Calculated properties

r2SCAN+rVV10 gives K₂Li₂Be₃F₁₀ (space group P2/c) a density of 2.42 g/cm³, an energy above competing phases of 30 meV/atom and a cohesive energy of 4.87 eV/atom.

r2SCAN predicts that caesium tantalate (space group R-3) has a density of 6.63 g/cm³ and a cohesive energy of 6.25 eV/atom.